First-principles data

## La2PdPtIn2Ga4 in C222
HISS results
calculated band gap: 0.0 eV

## Hf2NbCN2 in Imm2
SevenNet-l3i5 (machine-learned potential) results
lowest q = 0 optical phonon frequency ν_opt (minus sign if imaginary): 107.3 cm^-1

## HfZr2C3 in P3m1
WC results
volume: 16 A^3/atom

## alpha-chromium(III) oxide
PBEsol+DMFT results
remark: not the ground state
largest lasting magnetic moment of any d shell in the paramagnetic regime: 2.907 Bohr magnetons
maximum instantaneous local moment of a d shell: 3.053 Bohr magnetons

## Zr4Mo4Al3Ga in Amm2, -1.2% biaxial strain in the (001) plane
DFT (PBEsol) results
remark: doubtful
strain energy: 4.897 meV per atom

## Mn3Fe in Pm-3m
RPA@r2SCAN results
remark: doubtful
ΔE_mix vs. Fm-3m Fe and Fm-3m Mn: -0.359 meV per atom

## MgCdZn3Se5 in R3m
r2SCAN+D3(BJ) results
electron band mass: 0.14 mₑ

## CaNiCuSi2 in I-4m2
PET-OMat-S (machine-learned potential) results
bulk elastic modulus: 99 GPa

## LaHf2Cu3In6 in C2/m
r2SCAN meta-GGA results
DOS within ~0.4 eV of EF: 0.442 states/eV per atom

## Rb2TeS2 in Cmc2_1, (001)-plane biaxial strain: +2%
r2SCAN meta-GGA results
volume: 34 A^3/atom

## zinc-blende manganese mononitride
PET-OMat-S (machine-learned potential) results
volume: 10 A^3/atom

## tungsten dinitride in P-6m2, (10-10)-plane biaxial strain: -1.2%
HSE06 hybrid DFT results
calculated smallest direct gap: 2.131 eV